When wurtzite CdO (P63mc) (-2% biaxial strain in the (11-20) plane) is calculated with GGA-PBEsol, the strain normal to the (11-20) plane is 2.861 %.
We ran GGA-PBEsol on CdPbSSe (R3m) (+0.5% biaxial strain in the (11-20) plane) and found that its strain normal to the (11-20) plane is -0.502 %.